Simulation summary

rVV10 predicts that MnNi2O6 (P-31m) has an electron effective mass m* of 1.02 m_0.

PBEsol predicts that RbCsAgAu3P2 (No. 8) (remark: doubtful) has an electron effective mass m* of 0.17 m_0.